rev-vdW-DF2//r2SCAN+rVV10 run on amorphous TiO2 with 4.1 OH per nm², reaction [C4H10O3P]H* + HfCl4 → [C4H10O3P]HfCl3* + HCl at a full inhibitor layer of butylphosphonic acid (bound by BuPO3H2 + OH* → PC4H10O3* + H2O; 3.4 per nm²), less one molecule per cell,, 1.46 nm² cell (remark: not checked against measurements; one patch of a glass that a learned potential made; the reference layer relaxed to a lower form; the separated products may be too high) finished: reaction energy to the fully separated products, referenced to the separated reactants = -0.73 eV
PBE0-D3(BJ) on r2SCAN+rVV10 geometries run on borophosphosilicate glass with a 3:2:14 molar ratio of boron to phosphorus to silicon (model composition Si28B6P4O75), reaction P-O + H2 → P-H + H-O of one molecule with one P-O bond, one typical site, d(P–O) = 1.56 Å, ∠P–O–Si = 143°, attacked P coordination 4 O, leaving O coordination 1 P + 1 Si (remark: the same calculation in r2SCAN+rVV10 missed its lab check on reaction energies; the glass is a bond-switching model) finished: energy of reaction from the separated gas molecule and glass, negative when energetically favored = 0.45 eV
rev-vdW-DF2 run on SiH3SiHSiH3* dissociation into SiH3SiH* and SiH3* on the Ni/Si-terminated NiSi(111) surface (remark: not checked against measurements) finished: reaction energy for separately adsorbed reactants and products = -0.57 eV
rev-vdW-DF2 run on reaction ZrI4* + Si* → ZrI3* + SiI* on Si-terminated ZrSi2(021) (axes c < a < b) (remark: this method puts whole depositions too far uphill) finished: reaction energy for separately adsorbed reactants and products = -0.40 eV